Computed values

Crystal & Case & Theory & Remark & C_Q (e²qQ/h) of ¹⁷O [MHz] & Quadrupolar asymmetry parameter ηQ \\
\hline
amorphous InGaZnO4 of low density (5.53 g/cm³) & O atom (bonded to 2 In and 1 Ga; 3.26 Å from the defect) at interstitial H (charge -1; as a hydroxyl; nearest metals In at 2.6 Å, In at 2.7 Å, In at 2.9 Å, Ga at 3.1 Å and In at 3.3 Å) & DFT (r2SCAN) & such values missed their lab check; a learned potential made the glass; metals trap two of the electrons, and in HSE06 such forms are almost never as stable as charge +1; the sign means little, as η is near 1 & 4.34 & 0.98 \\